LAK on r2SCAN geometries gives an O atom (bonded to 4 In; 2.91 Å from the defect) at an O vacancy (charge 0; the missing O was bonded to 3 In; nearest metals In at 2.3 Å, In at 2.3 Å, In at 2.4 Å, In at 2.8 Å and In at 3.2 Å) in amorphous In-Zn oxide (In:Zn = 5:1) (remark: such values missed their lab check; a learned potential made the glass) a quadrupole coupling C_Q of ¹⁷O of 2.40 MHz. r2SCAN gives an O atom (bonded to 1 Ga and 2 Zn; to 2 Ga and 2 Zn without the defect; 2.28 Å from the defect) at an O vacancy (charge 0; the missing O was bonded to 2 Ga and 1 Zn; nearest metals Ga at 1.2 Å, Ga at 1.6 Å, Zn at 2.5 Å, Ga at 3.1 Å and Ga at 3.3 Å) in amorphous Ga-Zn oxide (Ga:Zn = 5:1) (remark: such values missed their lab check; a learned potential made the glass) a quadrupole coupling C_Q of ¹⁷O of 3.93 MHz and a field-gradient asymmetry η of 0.27.